First-principles data

- Bi1 Ge1 Sb1 Te4 [C2/m, No. 12], 2D form, 2 layers: rev-vdW-DF2 ionization energy 4.92 eV
- trigonal InGaSeTe [P3m1], nanosheet, 2 layers thick: r2SCAN ionization energy 5.25 eV